Sr2Ti2O5 in P4/mmm by r²SCAN => computed band-gap energy 0.0 eV
Mo4WSc in C2/m, ε_[001] = -1%, uniaxial by r²SCAN => computed band-gap energy 0.0 eV
Pd4Cd3Al in I4/mmm by r2SCAN+rVV10 => computed band-gap energy 0.0 eV
HgAg2Yb3Ge3 in Ima2 by HSE => computed band-gap energy 0.0 eV